Calculated properties

tetragonal ZrMoC (I4_1md) by PET-OMat-S (machine-learned potential) => V/N 14.8 Å³ per atom
tetragonal ordered In0.75Al0.25P (P-4m2) by PET-OMAD-S (machine-learned potential) (remark: without LO-TO splitting) => highest optical phonon frequency at Γ 406 cm-1